First-principles data

ordered W0.5Mo0.5Te2 [P-3m1], Bi_Mo center, substituted fraction x = 1/6 by rev-vdW-DF2 (remark: doubtful) => unit-cell edge length c 28.08 angstrom
Sc2Ge2Te5 [P-3m1], P_Te center (next to 6 Ge), substituted fraction x = 1/20 by rev-vdW-DF2 (remark: doubtful) => unit-cell edge length c 17.01 angstrom
PtPdSe2S2 [P-1] by PBEsol (remark: doubtful) => unit-cell edge length c 7.880 angstrom
HfWO5 [Pmm2], N substituting for O (site 6 of 6), 10% N by PBEsol (remark: doubtful) => unit-cell edge length c 3.909 angstrom
ordered CdS0.75Se0.25 [P3m1], Au_Cd center (site 4 of 4), x_Au = 25% by PBEsol (remark: doubtful) => unit-cell edge length c 13.50 angstrom, average distance from the dopant site to its 4 nearest neighbors 2.465 angstrom, relative change in volume per atom -2.998 %
SeS2 (selenium disulfide) [C2] by PBE+D3(BJ) => unit-cell edge length c 4.660 angstrom, density ρ 3.342 g/cm³, mean nearest-neighbour distance 2.134 angstrom, mean bond length at the Se site for 2-fold coordination 2.269 angstrom, mean bond length at the S site for 2-fold coordination 2.168 angstrom
PbBiP12 [P-1] by PBEsol (remark: doubtful) => unit-cell edge length c 7.068 angstrom
TlCu2Te2 [I4/mmm], Ni_Cu center, substituted fraction x = 1/10 by PBE (remark: doubtful) => unit-cell edge length c 15.70 angstrom
ZrNbO4 [P-4m2], F_O center (next to 2 Zr), substituted fraction x = 1/16 by PBE => unit-cell edge length c 5.291 angstrom, average distance from the dopant site to its 2 nearest neighbors 2.086 angstrom, relative change in volume per atom 2.805 %
WO3 [P4/nmm], Nb substituting for W, 25% Nb by r²SCAN (remark: doubtful) => unit-cell edge length c 3.918 angstrom
ordered W0.5Mo0.5O3 [P4cc], Nb_Mo center, substituted fraction x = 1/4 by PBEsol => unit-cell edge length c 7.977 angstrom, average distance from the dopant site to its 5 nearest neighbors 1.919 angstrom
AlB2-type molybdenum diboride, S_B center, substituted fraction x = 1/16 by r²SCAN (remark: doubtful) => unit-cell edge length c 3.755 angstrom, average distance from the dopant site to its 3 nearest neighbors 2.230 angstrom
PbTiS2Se2 [P3m1], vanadium-on-lead substitution, substituted fraction x = 1/4 by rev-vdW-DF2 (remark: doubtful) => unit-cell edge length c 11.93 angstrom
Pt3SSe5 [P3m1], Sb_Se center (site 3 of 5), x_Sb = 20% by rev-vdW-DF2 (remark: doubtful) => unit-cell edge length c 14.75 angstrom
Pd2BaPAs [P4/mmm], S_P center, x_S = 25% by PBEsol (remark: doubtful) => unit-cell edge length c 11.52 angstrom
ordered IrGe0.25Si0.75 [Pmc2_1], As_Si center (site 2 of 3), x_As = 16.7% by PBEsol => unit-cell edge length c 5.501 angstrom, average distance from the dopant site to its 8 nearest neighbors 2.591 angstrom, relative change in volume per atom 1.999 %
ordered Ge0.1Si0.9 [R3m], As_Si center (site 9 of 9), substituted fraction x = 1/36 by LDA (remark: doubtful) => unit-cell edge length c 46.82 angstrom
BiK2SbF12 [Cmmm] by PBEsol (remark: doubtful) => unit-cell edge length c 9.842 angstrom
YGe2NbO8 [I-4], In_Ge center (site 1 of 2), substituted fraction x = 1/4 by PBEsol => unit-cell edge length c 10.94 angstrom, average distance from the dopant site to its 4 nearest neighbors 2.131 angstrom, relative change in volume per atom 5.543 %
Hg (mercury) [P6_3/mmc] by PBEsol => unit-cell edge length c 5.409 angstrom, density ρ 13.93 g/cm³; vs expt.: Hg (solid, R-3m): density = 14.19 g/cm³
Zr8N5 [P-4m2], Sn_Zr center (site 1 of 4), x_Sn = 12.5% by r²SCAN => unit-cell edge length c 9.559 angstrom, average distance from the dopant site to its 4 nearest neighbors 2.455 angstrom, relative change in volume per atom 2.278 %
MgNa4Te2BrCl [I4mm] by PBE (remark: doubtful) => unit-cell edge length c 14.22 angstrom
Ga3As2Sb [Cm], Be substituting for Ga (site 2 of 6), 16.7% Be by PBEsol (remark: doubtful) => unit-cell edge length c 11.51 angstrom
SnO (tin monoxide) [Pmn2_1] by PBE+D3(BJ) (remark: doubtful) => unit-cell edge length c 3.835 angstrom
Sn2Au3Mn3 [Amm2] by PBE (remark: doubtful) => unit-cell edge length c 9.739 angstrom
Al3Cu2 [R-3m], Au_Cu center, x_Au = 25% by PBE (remark: doubtful) => unit-cell edge length c 31.01 angstrom
Sn3TiS4TeSe3 [R3m] by PBEsol (remark: doubtful) => unit-cell edge length c 17.60 angstrom
Zn2PdTi [P4/mmm] by PBEsol (remark: doubtful) => unit-cell edge length c 6.403 angstrom
SrCu2O2 [I41/amd], F substituting for O, 25% F by PBE => unit-cell edge length c 10.38 angstrom, average distance from the dopant site to its 2 nearest neighbors 2.519 angstrom, relative change in volume per atom 8.515 %
PbGeCl4 [Pmn21] by PBE (remark: doubtful) => unit-cell edge length c 12.30 angstrom
Cu3AgO2 [R-3m] by PBEsol (remark: doubtful) => unit-cell edge length c 9.113 angstrom
ordered Hf0.5Ti0.5Si2 [Amm2], Ga_Si center (site 3 of 4), x_Ga = 25% by PBE (remark: doubtful) => unit-cell edge length c 14.12 angstrom